PBEsol predicts that the band of the rock of NH2 bonded to Si (3 modes per cell) at the reacting site before the step N-H* + SiMe3(NMe2) → N-SiMe3* + HNMe2 on Si(100)-(2×1) with coadsorbed NH₂ and H (one pair per dimer, all NH₂ along one edge of the dimer row) (1.2 nm² surface cell) (remark: not checked against measurements; rough, from few k-points) has a sum of the two in-plane components of the infrared intensity per cell of 280 km/mol.
PBEsol gives the band of the Si-O stretch of OH bonded to Si (mixed with the motion of the slab's own bonds; the higher in wavenumber of 2 such; one mode per cell) at the reacting site before the step O-H* + SiMe3Cl → O-SiMe2Cl* + CH4 on amorphous SiO₂ with 4.1 OH/nm² (1.5 nm² surface cell) (remark: not checked against measurements; one small patch, and a learned potential made the glass) an IR intensity per cell with the field normal to the surface of 52 km/mol.